First-principles data

Compound & Space group & Theory & Result \\
\hline
Cu8 In1 Y3 & R3m, no. 160 & r2SCAN & ε2^inter(0.5 eV) 103; ε2^inter(0.75 eV) 59; ε2^inter(1 eV) 43; ε2^inter(1.25 eV) 33; ε2^inter(1.5 eV) 24; ε2^inter(2 eV) 18 \\
Au1 Y2 Zn2 & C2/m, no. 12 & r2SCAN & ε2^inter(3 eV) 6.4; ε2^inter(5 eV) 6.6 \\
Ag3 Se2 & C2/m, no. 12 & r2SCAN & ε2^inter(3 eV) 9.8; ε2^inter(5 eV) 5.1 \\
Ta6MnAl & Pm-3 & r2SCAN & ε2^inter(0.5 eV) 87; ε2^inter(0.75 eV) 71; ε2^inter(1 eV) 63; ε2^inter(1.25 eV) 54; ε2^inter(1.5 eV) 46; ε2^inter(2 eV) 31 \\
Y3PbC & Pm-3m & r2SCAN & ε2^inter(0.5 eV) 1.1; ε2^inter(0.75 eV) 4.2; ε2^inter(1 eV) 15; ε2^inter(1.25 eV) 15; ε2^inter(1.5 eV) 21; ε2^inter(2 eV) 17 \\
Co1 Ni2 Sc3 & P4/mmm, no. 123 & r2SCAN & ε2^inter(0.5 eV) 13; ε2^inter(0.75 eV) 14; ε2^inter(1 eV) 17; ε2^inter(1.25 eV) 19; ε2^inter(1.5 eV) 13; ε2^inter(2 eV) 9.3 \\
Cd1 Ni4 Pr1 & F-43m, no. 216 & r2SCAN & ε2^inter(0.5 eV) 59; ε2^inter(0.75 eV) 56; ε2^inter(1 eV) 56; ε2^inter(1.25 eV) 37; ε2^inter(1.5 eV) 33; ε2^inter(2 eV) 20 \\
Sc1 Zr1 & C2/m, no. 12 & r2SCAN & ε2^inter(0.5 eV) 47; ε2^inter(0.75 eV) 43; ε2^inter(1 eV) 36; ε2^inter(1.25 eV) 27; ε2^inter(1.5 eV) 24; ε2^inter(2 eV) 26 \\
L12 Ag3In & - & r2SCAN & ε2^inter(3 eV) 5.5; ε2^inter(5 eV) 3.8 \\
Ge3 La2 Zn5 & Ibam, no. 72 & r2SCAN & ε2^inter(3 eV) 19; ε2^inter(5 eV) 7.5 \\
Cu1 Mg1 Pt1 Sc1 & F-43m, no. 216 & r2SCAN & ε2^inter(0.5 eV) 68; ε2^inter(0.75 eV) 54; ε2^inter(1 eV) 23; ε2^inter(1.25 eV) 11; ε2^inter(1.5 eV) 7.3; ε2^inter(2 eV) 4.8 \\
Ni1 Pd2 Sb2 & Ibam, no. 72 & r2SCAN & ε2^inter(0.5 eV) 50; ε2^inter(0.75 eV) 41; ε2^inter(1 eV) 39; ε2^inter(1.25 eV) 38; ε2^inter(1.5 eV) 31; ε2^inter(2 eV) 23 \\